Calculated properties

Calculations on a Sb substitutional on Te (site 5 of 5) in trigonal HgCd5STe5 in No. 156 (on 1 of 15 sublattice sites) with GGA-PBE yield a substitution energy E_sub of 1.5 eV.

With PBE+D3(BJ), we obtain for a Nb substitutional on Ta in trigonal WTaS3Se in No. 156 (on 1 of 4 sublattice sites) a substitution energy E_sub of -0.1 eV.

Calculations on Te substituting for Cl in rock-salt CsCl in Fm-3m (1 in 16) with GGA-PBE (remark: doubtful: it includes the strain energy of another functional's geometry) yield a substitution energy E_sub of 3.5 eV.

Calculations on a P substitutional on Si (next to 4 Si) in cubic ordered Sn0.125Si0.875 in No. 215 (on 1 of 28 sublattice sites) with GGA-PBEsol yield a substitution energy E_sub of 0.3 eV.

Calculations on a N substitutional on O (next to 2 Zr) in tetragonal ordered Hf0.5Zr0.5O2 in No. 115 (on 1 of 16 sublattice sites) with LAK (remark: doubtful: it includes the strain energy of another functional's geometry) yield a substitution energy E_sub of 5.7 eV.

With PBE+D3(BJ), we obtain for P substituting for Se (site 2 of 3) in Ga4TeSe3 in P3m1 (1 in 12) (remark: doubtful) a substitution energy E_sub of 1.3 eV.

With PW91, we obtain for a Te substitutional on Cl (site 2 of 3) in monoclinic Li6Cl5Br in No. 10 (on 1 of 10 sublattice sites) (remark: doubtful: it includes the strain energy of another functional's geometry) a substitution energy E_sub of 4.0 eV.

With GGA-PBE, we obtain for Ge substituting for Al in a sheet of AlN (1 in 16) (remark: doubtful: it includes the strain energy of another functional's geometry) a substitution energy E_sub of 3.4 eV.

With GGA-PBEsol, we obtain for a Zn substitutional on Sb in cubic AgRbCsSbCl6 in No. 216 (on 1 of 4 sublattice sites) (remark: doubtful) a substitution energy E_sub of -0.5 eV.

Calculations on a C substitutional on As (site 2 of 5) in trigonal In6PAs5 in No. 156 (on 1 of 20 sublattice sites) with r2SCAN meta-GGA yield a substitution energy E_sub of 3.5 eV.

With GGA-PBEsol, we obtain for a Bi substitutional on Ge (next to 4 Ge) in orthorhombic Ge2Si in No. 74 (on 1 of 20 sublattice sites) (remark: doubtful) a substitution energy E_sub of 1.3 eV.

Calculations on a Hf substitutional on Y in rhombohedral AgYF4 in No. 166 (on 1 of 4 sublattice sites) with PET-OMat-S (machine-learned potential) yield a substitution energy E_sub of 2.4 eV.